Calculated properties

Formula	Symmetry	System	Theory	Remark	Result
orthorhombic Ca3MgO4	Cmmm	+0.8% axial strain in the [001] direction	GGA-PBEsol	-	frequency of the lowest Γ-point optical mode (negative values denote imaginary frequencies) 132.9 cm^-1; orientationally averaged electronic relative permittivity εr,∞ 3.799; polarization-averaged long-wavelength refractive index 1.949
orthorhombic Mo3B4	Immm	-	PET-OMAD-S (machine-learned potential)	-	frequency of the lowest Γ-point optical mode (negative values denote imaginary frequencies) 138.4 cm^-1
tetragonal ZnCd2HgS4	P-42m	-	DFT-LDA	-	frequency of the lowest Γ-point optical mode (negative values denote imaginary frequencies) 30.93 cm^-1
tetragonal Cu3UO4	I4/mmm	-	MACE-MPA-0 (machine-learned potential)	doubtful: it relaxed to a cell whose proportions differ from the given one's by over 8%	frequency of the lowest Γ-point optical mode (negative values denote imaginary frequencies) -32.42 cm^-1
orthorhombic Zr3Sb	Pmmn	-	PET-MAD-S 1.6 (machine-learned potential)	-	frequency of the lowest Γ-point optical mode (negative values denote imaginary frequencies) -35.43 cm^-1
SrZn2AlSi	Imm2	-	HSE	-	frequency of the lowest Γ-point optical mode (negative values denote imaginary frequencies) 103.5 cm^-1
trigonal Ga2Al2P3As	P3m1	-	HSE	-	frequency of the lowest Γ-point optical mode (negative values denote imaginary frequencies) 59.50 cm^-1
TaNbRu2	P4/mmm	-	PET-OMAD-S (machine-learned potential)	-	frequency of the lowest Γ-point optical mode (negative values denote imaginary frequencies) 111.7 cm^-1
tetragonal Zn3TeN4	I-42m	-	HSE	-	frequency of the lowest Γ-point optical mode (negative values denote imaginary frequencies) 150.5 cm^-1
tetragonal VSb2 (vanadium diantimonide)	I4/mcm	biaxially strained by -1% in the (110) plane	r²SCAN	-	frequency of the lowest Γ-point optical mode (negative values denote imaginary frequencies) 111.6 cm^-1
orthorhombic HfZr2CN2	Immm	-	GGA-PBEsol	-	frequency of the lowest Γ-point optical mode (negative values denote imaginary frequencies) 152.5 cm^-1; EPC constant λ 0.496; 300 K electron mean free path 8.421 nm
hexagonal Ge3C	P6_3mc	-	GFN1-xTB (tight binding)	-	frequency of the lowest Γ-point optical mode (negative values denote imaginary frequencies) 42.70 cm^-1
monoclinic NiPdAg2O4	P2/m	under biaxial strain of +2% in the (001) plane, other dimensions fixed	PET-MAD-S 1.6 (machine-learned potential)	-	frequency of the lowest Γ-point optical mode (negative values denote imaginary frequencies) -91.93 cm^-1
hexagonal CsY2TlS4	P-6m2	at the lattice parameters of CsY2TlSe4	rVV10+SOC	-	frequency of the lowest Γ-point optical mode (negative values denote imaginary frequencies) 26.09 cm^-1
hexagonal Nb2WAlC2	P6_3mc	-	GGA-PBEsol	-	frequency of the lowest Γ-point optical mode (negative values denote imaginary frequencies) 55.86 cm^-1; phonon-limited in-plane resistivity ρab at 300 K 42.07 uOhm cm; c-axis electron-phonon resistivity at 300 K 116.1 uOhm cm; EPC constant λ 0.591; 300 K electron mean free path 3.260 nm
Mg2Sn2P3As	C2	+2.25% biaxial strain in the (001) plane	PET-MAD-S 1.6 (machine-learned potential)	-	frequency of the lowest Γ-point optical mode (negative values denote imaginary frequencies) 84.60 cm^-1